Computed values

According to HSE06, the complex formed by a F dopant on an O site and a F dopant on an O site (FO–FO) in ferroelectric orthorhombic hafnium dioxide (charge -1, spin 1/2, on the O site with 3 Hf at a mean 2.10 Å and the O site with 4 Hf at a mean 2.18 Å, about C1 symmetry, nucleus: Hf with 6 O at 2.09 to 2.26 Å, 3.19 Å from the atom with the most spin) (remark: hardly checked against measurements for such a metal; this charge is never the stable one; the electron may be partly the host's own; the orbital term is left out, and may be large; the isotropic part lacks core polarization) has a smallest-magnitude principal value of the ¹⁷⁷Hf hyperfine tensor of -18.7 MHz, a principal component of A(¹⁷⁷Hf) with the second-largest magnitude of -37.7 MHz and a ¹⁷⁷Hf principal hyperfine coupling constant (largest in magnitude) of -39.5 MHz.